We ran r2SCAN+rVV10 on Si0.5Ge0.5(100)-(2×1), with one Cl on each dimer atom, after adsorbing 3.3 O per nm² (1.23 nm² cell) (remark: a rebuilt layer, which a real surface needn't reach; from a provisional projection; one random arrangement of the alloy) and found that its ICOHP_avg of unbroken back bonds to Ge and Si (pre-modification, surface Si that bonds to 1 added O) is -5.40 eV and its mean ICOHP of the retained back-bonds between surface Si bound to 1 newly introduced O and its Ge and Si neighbours, following modification is -5.61 eV.